Computed values

γ2-Al8Mn5 (space group R3m, No. 160), Ir_Al center (next to 9 Al and 3 Mn), 1 of 16 replaced
functional: HSE06
remark: doubtful
energy of substitution: -3.1 eV

AgZn2GaS2Se2 (space group Cm)
functional: BEEF-vdW
calculated band gap: 0.4 eV

monoclinic MnCO3(001) slab (space group P2/c, No. 13), t_film = 11.6 Å
functional: r2SCAN
remark: not the ground state
net spin moment: 1.0 μB/atom

NiSnO3 (space group R3c), Fe substituting for Ni, 1 in 8
functional: HSE06
calculated largest Eg near the Fermi energy: 1.438 eV
calculated energy gap between occupied and unoccupied states: 0.717 eV
net spin magnetization integrated over the cell: 2.001 μB
largest local magnetic moment (spin contribution): 3.640 μB

triclinic Sn4PdNi2 (space group P1, No. 1)
functional: MACE-MPA-0 (machine-learned potential)
incompressibility: 95 GPa

monoclinic Rh2K2SeS3 (space group Cm, No. 8)
functional: HSE06
E_form: -1.0 eV atom⁻¹

orthorhombic Mo13Nb3 (space group Amm2, No. 38), Va_Mo^{×} center (site 5 of 7), supercell size: 32 atoms
functional: HSE06
electronic density of states near the Fermi level (within about 0.4 eV): 0.489 states/eV per atom

orthorhombic CuIrLaCa (space group Amm2, No. 38)
functional: PBEsol
speed of sound (shear waves, polycrystal): 1.913 km/s
θD from the mean sound velocity: 224.9 K

triclinic Ga4Al2AsP5 (space group P1, No. 1)
functional: HSE06
calculated band gap: 2.3 eV

monoclinic Ta4Zr2C5Si (space group Pm, No. 6), Nb_Ta center (6-fold site), 1 of 8 replaced
functional: LDA
electronic density of states near the Fermi level (within about 0.4 eV): 0.316 states/eV per atom

orthorhombic MnV2Ti (space group Immm, No. 71), Ti_V^{×} center, supercell size: 36 atoms
functional: PBEsol
electronic density of states near the Fermi level (within about 0.4 eV): 1.038 states/eV per atom

trigonal Rh2LaP2 (space group P3221, No. 154)
functional: HSE12
electronic density of states near the Fermi level (within about 0.4 eV): 0.423 states/eV per atom

monoclinic Al2Nb3TaMo2C6 (space group Pm, No. 6)
functional: PET-MAD-S 1.6 (machine-learned potential)
Γ-point frequency of the computational cell's topmost phonon branch: 746.5 cm^-1
ΔH_mix relative to MoNb2AlC3 (R3m) and MoTa2AlC3 (R3m): -2.416 meV per atom

hexagonal GaPdLa (space group P-6m2, No. 187)
functional: HSE06
electronic density of states near the Fermi level (within about 0.4 eV): 0.615 states/eV per atom

LaCuCoP2 (space group I-4m2), (100) surface, 7.9 Å film
functional: HSE06
vacuum work function: 3.9 eV

tetragonal Zn4CdSe4Te (space group I-4m2, No. 119)
functional: PET-OMAD-S (machine-learned potential)
wavenumber of the lowest-lying optical phonon at the Brillouin zone centre (negative if imaginary): 41.62 cm^-1

rhombohedral Sn4Ni2Co (space group R-3m, No. 166), Mn_Ni center, 1 of 8 replaced
functional: PBEsol
energy of substitution: 1.0 eV

tetragonal Cu4PdPt5(110) slab (space group P4/mmm, No. 123), t_film = 7.7 Å
functional: PET-OMat-S (machine-learned potential)
surface energy σ: 1.8 J/m2

AgZn3InS5 (space group P1), Cl substituting for S (site 5 of 10), 1 in 20
functional: HSE06
lattice parameter a: 6.452 Å
b-axis lattice constant: 6.886 Å
unit-cell parameter c: 10.53 Å
mean dopant–neighbour distance over the 4 closest atoms: 2.675 Å
atomic volume change ΔΩ/Ω0: 1.251 %

A15 Cr, Ta_Cr center (14-fold site), 1 of 32 replaced
functional: r2SCAN
electronic density of states near the Fermi level (within about 0.4 eV): 0.706 states/eV per atom

AcLaS4 (space group Cm), (010) surface, 5.2 Å film
functional: r2SCAN
surface energy σ: 0.5 J/m2

triclinic AlGa6As4Sb3 (space group P1, No. 1), Sn_As center (site 2 of 4), 1 of 8 replaced
functional: r2SCAN+D3(BJ)+SOC
remark: doubtful: it includes the strain energy of another functional's geometry
energy of substitution: 1.4 eV

Hf3MoRu2 (space group P4/mmm), (110) surface, 6.8 Å film
functional: optB88-vdW
vacuum work function: 4.8 eV

Cu2HgSiSe4 (space group Pmn21), Co substituting for Cu, 1 in 8
functional: r2SCAN
net spin magnetization integrated over the cell: 2.074 μB
largest local magnetic moment (spin contribution): 1.897 μB

Nb3WMo6 (space group P21/m), (010) surface, 6.7 Å film
functional: HSE12s
remark: doubtful: it includes the strain energy of another functional's geometry
surface energy σ: 3.3 J/m2

orthorhombic In4RuLa (space group Pmma, No. 51)
functional: PET-OMat-S (machine-learned potential)
E_form: -0.3 eV atom⁻¹

hexagonal close-packed Ni, Cu_Ni center, 1 of 36 replaced
functional: r2SCAN+rVV10
energy of substitution: 0.2 eV

hexagonal CoRu3(0001) slab (space group P63/mmc, No. 194), t_film = 6.2 Å
functional: MS0
remark: doubtful: it includes the strain energy of another functional's geometry
surface energy σ: 2.8 J/m2

tetragonal AlZnFe2(100) slab (space group I-4m2, No. 119), t_film = 3.6 Å
functional: vdW-DF2
net spin moment: 1.1 μB/atom

orthorhombic Ru5Si3 (space group Pbam, No. 55), Fe_Ru center (next to 7 Ru and 6 Si), 1 of 20 replaced
functional: r2SCAN
lattice parameter a: 5.280 Å
b-axis lattice constant: 9.813 Å
unit-cell parameter c: 3.980 Å
mean dopant–neighbour distance over the 13 closest atoms: 2.693 Å
atomic volume change ΔΩ/Ω0: 0.226 %

orthorhombic Zn3Cd2S2Se3(100) slab (space group Imm2, No. 44), t_film = 4.0 Å
functional: r2SCAN
surface energy σ: 0.3 J/m2

beta-InSe (space group P63/mmc, No. 194), Fe_In center, 1 of 16 replaced
functional: r2SCAN+D3(BJ)
energy of substitution: 1.6 eV